{"compound": "1,5-cyclooctadiene adsorbed on α-cristobalite SiO2(101) with 4.9 single silanols per nm²", "system": "coverage 0.61 per nm², intact", "method": "r2SCAN+rVV10", "surface distortion energy [eV]": 0.18, "distortion energy of the adsorbate, E_dist,ads [eV]": 0.01, "interaction energy of adsorbate and substrate frozen in their adsorbed geometries [eV]": -0.95, "E_ads,nl (nonlocal dispersion part of the adsorption energy) [eV]": -0.37}
{"compound": "CO2 on non-crystalline Al2O3 with 7.2 F per nm²", "system": "coverage 0.90 per nm², intact", "method": "r2SCAN+rVV10", "remark": "one small patch, and a learned potential made the glass; the surface is metastable, as it has a lower form", "surface distortion energy [eV]": 0.16, "distortion energy of the adsorbate, E_dist,ads [eV]": 0.03, "interaction energy of adsorbate and substrate frozen in their adsorbed geometries [eV]": -0.77, "E_ads,nl (nonlocal dispersion part of the adsorption energy) [eV]": -0.12, "change in zero-point vibrational energy on adsorption [eV]": 0.03, "largest harmonic wavenumber of the adsorbed species [cm⁻¹]": 2429}
{"compound": "BCl3(ads) on a-HfO2, OH site density 6.7 /nm²", "system": "coverage 0.84 per nm², intact", "method": "r2SCAN+rVV10", "remark": "one small patch, and a learned potential made the glass; a bond of the surface opens", "surface distortion energy [eV]": 1.21, "distortion energy of the adsorbate, E_dist,ads [eV]": 2.21, "interaction energy of adsorbate and substrate frozen in their adsorbed geometries [eV]": -5.67, "E_ads,nl (nonlocal dispersion part of the adsorption energy) [eV]": -0.38, "change in zero-point vibrational energy on adsorption [eV]": 0.03, "largest harmonic wavenumber of the adsorbed species [cm⁻¹]": 1079}
{"compound": "NH2/m-ZrO2(-111) (clean surface)", "system": "coverage 0.75 per nm², intact", "method": "r2SCAN+rVV10", "surface distortion energy [eV]": 0.20, "distortion energy of the adsorbate, E_dist,ads [eV]": 0.03, "interaction energy of adsorbate and substrate frozen in their adsorbed geometries [eV]": -1.48, "E_ads,nl (nonlocal dispersion part of the adsorption energy) [eV]": -0.14, "change in zero-point vibrational energy on adsorption [eV]": 0.14, "largest harmonic wavenumber of the adsorbed species [cm⁻¹]": 3526}
{"compound": "TaCl5 adsorbed on TiN(111), with a full layer of O in the places of the next N, and H on one O in three", "system": "coverage 1.08 per nm², intact", "method": "r2SCAN+rVV10", "remark": "an idealized termination; a bond of the surface opens", "surface distortion energy [eV]": 1.80, "distortion energy of the adsorbate, E_dist,ads [eV]": 0.76, "interaction energy of adsorbate and substrate frozen in their adsorbed geometries [eV]": -3.64, "E_ads,nl (nonlocal dispersion part of the adsorption energy) [eV]": -0.35, "change in zero-point vibrational energy on adsorption [eV]": 0.01, "largest harmonic wavenumber of the adsorbed species [cm⁻¹]": 403}
{"compound": "acetic acid adsorbed on Si(111), with one CH3 on each top Si atom", "system": "coverage 0.87 per nm², intact", "method": "r2SCAN+rVV10", "surface distortion energy [eV]": 0.00, "distortion energy of the adsorbate, E_dist,ads [eV]": 0.00, "interaction energy of adsorbate and substrate frozen in their adsorbed geometries [eV]": -0.28, "E_ads,nl (nonlocal dispersion part of the adsorption energy) [eV]": -0.16}
{"compound": "Sn(NMe2)4 adsorbed on fluorinated wurtzite ZnO(10-10), with 11.9 F per nm²", "system": "coverage 0.75 per nm², intact", "method": "r2SCAN+rVV10", "remark": "the surface is metastable, as it has a lower form; a bond of the surface opens", "surface distortion energy [eV]": 1.69, "distortion energy of the adsorbate, E_dist,ads [eV]": 0.70, "interaction energy of adsorbate and substrate frozen in their adsorbed geometries [eV]": -5.09, "E_ads,nl (nonlocal dispersion part of the adsorption energy) [eV]": -0.81}
{"compound": "SiHCl3 on AlN(0001) with 75% of top Al sites capped by NH2 and 25% by NH3", "system": "coverage 1.00 per nm², intact", "method": "r2SCAN+rVV10", "remark": "the slab has an unscreened polarization field", "surface distortion energy [eV]": 0.00, "distortion energy of the adsorbate, E_dist,ads [eV]": 0.00, "interaction energy of adsorbate and substrate frozen in their adsorbed geometries [eV]": -0.39, "E_ads,nl (nonlocal dispersion part of the adsorption energy) [eV]": -0.27, "change in zero-point vibrational energy on adsorption [eV]": 0.01, "largest harmonic wavenumber of the adsorbed species [cm⁻¹]": 2300}
{"compound": "GaMe3 adsorbed on a free sheet of graphene", "system": "coverage 0.77 per nm², intact", "method": "r2SCAN+rVV10", "surface distortion energy [eV]": 0.00, "distortion energy of the adsorbate, E_dist,ads [eV]": 0.01, "interaction energy of adsorbate and substrate frozen in their adsorbed geometries [eV]": -0.51, "E_ads,nl (nonlocal dispersion part of the adsorption energy) [eV]": -0.30}
{"compound": "AlMe3 adsorbed on β-Si3N4(0001) with 6.0 Cl and 6.0 NH per nm²", "system": "coverage 0.67 per nm², intact", "method": "r2SCAN+rVV10", "remark": "at best metastable, as a reacted form is lower in r2SCAN+rVV10", "surface distortion energy [eV]": 0.01, "distortion energy of the adsorbate, E_dist,ads [eV]": 0.02, "interaction energy of adsorbate and substrate frozen in their adsorbed geometries [eV]": -0.41, "E_ads,nl (nonlocal dispersion part of the adsorption energy) [eV]": -0.24}
{"compound": "trisilylamine adsorbed on Si0.5Ge0.5(100), with OH on each dimer's Si and H on its Ge, on alternate sides of the row", "system": "coverage 0.82 per nm², intact", "method": "r2SCAN+rVV10", "remark": "one random arrangement of the alloy", "surface distortion energy [eV]": 0.02, "distortion energy of the adsorbate, E_dist,ads [eV]": 0.08, "interaction energy of adsorbate and substrate frozen in their adsorbed geometries [eV]": -0.72, "E_ads,nl (nonlocal dispersion part of the adsorption energy) [eV]": -0.36}